When a neutral chromium-site vacancy (VCr) (4-fold site) in Cr6 Mg1 P4 [P-6m2] (33-atom supercell, referenced to the pure elements) is calculated with PET-OMat-S (machine-learned potential), the formation energy is 0.92 eV.
When Al1 Mn1 Ni1 Rh1(110) [F-43m] (t_film = 4.1 Å) is calculated with TM, the work function is 4.62 eV.
When a neutral scandium antisite on the indium site (ScIn) in ordered Sc0.5In0.5N [C2/c] (32-atom supercell, referenced to the pure elements) is calculated with DFT-PBEsol, the formation energy is -4.50 eV.
We ran DFT-PBEsol on Au6MgCu7 [Amm2] and found that its formation energy is -0.07 eV per atom.
We ran r²SCAN+rVV10 on Ag2 Ba1 In4 Pd1 [R-3m] and found that its density of states within about 0.4 eV of the Fermi level is 0.384 states/eV per atom.
When a neutral Cr-on-Ir antisite in CrIrAl2 [Fm-3m] (32-atom cell, from the pure elements) is calculated with DFT-PBEsol, the formation energy is 1.98 eV.
When Co1 La1 Sb2(100) [P4/nmm] (t_film = 6.5 Å) is calculated with hybrid DFT (HSE06) (remark: doubtful: it includes the strain energy of another functional's geometry), the surface energy is 0.83 J/m².
We ran rev-vdW-DF2 on a neutral tellurium antisite on the sulfur site (TeS) (next to 1 Sn and 2 Te) in a sheet of S4 Sn1 Te1 (periodic cell with 36 atoms) (remark: doubtful) and found that its ionization potential is 6.16 eV.
When selenium on the tellurium site (SeTe) in a sheet of I6 Li2 Te1 (1 of 7 replaced) is calculated with HISS, the calculated widest gap near the Fermi level is 2.739 eV and the calculated gap between filled and empty levels is 2.739 eV.
When Ir6 Mn1 Ti5 [Immm] is calculated with PBEsol+DMFT, the largest lasting moment of a d shell in the paramagnet is 3.183 μB and the largest instantaneous moment of a d shell is 3.437 μB.
We ran r²SCAN+D3(BJ) on chlorine on the selenium site (ClSe) (site 4 of 4) in ordered In0.75Ga0.25Te0.5Se0.5 [P3m1] (1 of 12 replaced) and found that its lattice constant a is 4.130 Å, its lattice constant c is 34.04 Å, its mean distance from the doped site to its 3 nearest neighbours is 2.709 Å and its change in volume per atom is 0.669 %.
When Bi2 O2 S1(001) [Pnnm] (t_film = 9.5 Å) is calculated with DFT (LDA), the ionization potential is 4.98 eV.
When silicon on the nickel site (SiNi) (site 2 of 2) in α-NiMoO4 (1 of 4 replaced) is calculated with AM05, the net spin moment of the cell is 4 μB and the largest spin moment on one atom is 1.272 μB.
We ran HSE06+D3(BJ) on a 2D slab of S4 Sn1 V1 [Pmn21] (1-layer) (remark: doubtful: it includes the strain energy of another functional's geometry) and found that its formation energy is -0.66 eV per atom.
When a neutral Pd vacancy (site 1 of 2) in Ba2Pd6SnSb [C2/m] (30-atom cell) is calculated with GAM, the density of states within about 0.4 eV of the Fermi level is 0.449 states/eV per atom.
When the (11-20) surface of VB3 [R-3m] (4.4 Å film) is calculated with hybrid DFT (HSE06), the density of states within about 0.2 eV of the Fermi level is 0.210 states/eV per atom.